DFT results

We ran r2SCAN meta-GGA on Ta2Sc6C7 [P4332] and found that its volume is 13.1 Å³/atom. We ran r2SCAN+U on CaFeSnSb2(PO4)6 [R3] and found that its shear modulus is 45 GPa and its Young's modulus is 111 GPa. When the (001) surface of Ca9W2O9 [P4/nmm] is calculated with r2SCAN meta-GGA, the work function is 0.99 eV. We ran r2SCAN meta-GGA on the (20-1) surface of LiCaB9 [C2/m] and found that its surface energy is 2.27 J/m2. We ran r2SCAN+rVV10 on Pb4Ca3Se7 [R3] and found that its hole mass in the heaviest direction is 0.58 mₑ, its holes' distance to the next band at their edge is 0.42 eV, its holes' least distance to the next band, among the states near their edge is 0.20 eV and its distance from the holes' edge to the other spin's is 0.00 eV. When the (101) AlBa3O3NH2 surface [Cmce] is calculated with band alignment in G0W0 (on r2SCAN's bands), the ionisation energy by G0W0 is 3.86 eV and the electron affinity by G0W0 is -1.31 eV. When PbNd6O20P4 [P-1] is calculated with HSE06 hybrid DFT, the static permittivity is 20.3. When NdLaNa2Te4 [Cm] is calculated with r2SCAN meta-GGA, the volume is 34.0 Å³/atom. We ran r2SCAN meta-GGA on CaNiGa3 [I4mm] and found that its bulk modulus is 79 GPa. When the (131) surface of Zn3V2O8 (zinc orthovanadate) [Cmce] is calculated with r2SCAN meta-GGA, the surface energy is 0.69 J/m2. When HgAgHf6 [Pm-3] is calculated with r2SCAN+rVV10, the energy of formation is -0.02 eV/atom. We ran DFT (PBEsol) on Th3Te [Pbcm] and found that its density is 11.07 g/cm³, its energy above competing phases is 159 meV/atom and its states at Fermi level is 1.23 per eV per atom. We ran HSE06 (on a learned potential's structures, which DFT didn't relax again where its forces were small, with any size correction from that potential's own relaxations, and in HSE06's lattice) on Sc4Zr3O12 (scandium zirconate) [R3] (ion: Cu, by: interstitial, directions: 1) and found that its migration barrier for interstitial Cu along the easiest path, by HSE06 is 1.49 eV. When InTl2Pd [Cmce] is calculated with r2SCAN meta-GGA, the net moment is 0.00 μB/atom. We ran r2SCAN meta-GGA on PtNi2 [I4/mmm] (remark: the magnetic order is undecided) and found that its net moment is 0.60 μB/atom. We ran r2SCAN meta-GGA on NiGeSb2 [P21/c] and found that its density is 7.16 g/cm³, its energy above competing phases is 46 meV/atom, its cohesive energy is 3.50 eV/atom and its states at Fermi level is 0.07 per eV per atom. When Ir4Ni2Sr2CsGe2Si2As2 [I4/mmm] is calculated with r2SCAN meta-GGA, the bulk modulus is 72 GPa. When the (20-21) Ga2Hf2N surface [P63/mmc] is calculated with r2SCAN meta-GGA, the surface energy is 1.41 J/m2. We ran r2SCAN+rVV10 on the (31-1) LiVO4H2 surface [C2] and found that its surface energy is 0.56 J/m2. We ran r2SCAN meta-GGA on Cu7Ni5 [Cmmm] and found that its shear modulus is 72 GPa and its Young's modulus is 192 GPa. We ran r2SCAN+U on Fe2YO5 [Cmc21] and found that its energy of formation is -2.17 eV/atom. We ran r2SCAN meta-GGA on Pt2YCaSb2 [P-4m2] (remark: with spin-orbit coupling) and found that its energy above competing phases is 61 meV/atom. When the (110) Ga2CuFe surface [Fm-3m] (slab: large) is calculated with r2SCAN meta-GGA, the adsorption energy of H by r2SCAN is 0.01 eV. When the (023) Ta2HfN4 surface [Cmcm] is calculated with r2SCAN meta-GGA, the surface energy is 1.42 J/m2. When MoWZr [Imma] is calculated with r2SCAN meta-GGA, the density is 11.17 g/cm³, the energy above competing phases is 4 meV/atom, the cohesive energy is 6.56 eV/atom and the states at Fermi level is 0.46 per eV per atom. We ran r2SCAN meta-GGA on the (112) AlGaPt5Ni surface [P4/mmm] (remark: on (112), with the saddle 0.15 eV below the gas) and found that its barrier to splitting gaseous H2O in r2SCAN is 0.00 eV. When the (120) Ga3InSb4 surface [Pmn21] is calculated with r2SCAN meta-GGA, the surface energy is 0.46 J/m2. We ran RPBE on the (001) In24GeBi22Te surface [P4mm] (slab: large) and found that its adsorption energy of H by RPBE is 0.00 eV, its adsorption energy of Cl by RPBE is -0.65 eV and its adsorption energy of H less that of Cl by RPBE is 0.66 eV. When Pd5Cs13C12 [R-3] is calculated with r2SCAN meta-GGA, the volume is 32.5 Å³/atom. We ran HSE06+D3 on BSBr [Pca21] and found that its net moment is 0.00 μB/atom. When Rb3HTe [Pm-3m] is calculated with HSE06 hybrid DFT, the calculated band gap is 3.56 eV. When BePt7Mn8 [I4/mmm] is calculated with r2SCAN meta-GGA, the energy of formation is -0.64 eV/atom.